{"formula": "Ni2SSe", "sg": "#187", "xc": "PBEsol", "remark": "without LO-TO splitting", "top optical phonon [cm-1]": 242}
{"formula": "copper(I) chloride", "sg": "#216", "case": "on the lattice of CuBr", "xc": "MACE-MPA-0 (machine-learned potential)", "longitudinal speed of sound in a polycrystal [km/s]": 3.249, "transverse speed of sound in a polycrystal [km/s]": 1.791, "elastic Debye temperature [K]": 206.8, "experiment": "unstrained CuCl (sphalerite, F-43m): Debye temperature 240 K (300 K); unstrained CuCl (zincblende, F-43m): longitudinal speed of sound 3.512 km/s (Hill average from single-crystal stiffnesses, ultrasonic pulse), transverse speed of sound 1.456 km/s (Hill average from single-crystal stiffnesses, ultrasonic pulse)"}